compound, symmetry, method, volume per atom [Å^3/atom]
Nb5Al2C3, R-3m, r2SCAN, 13.9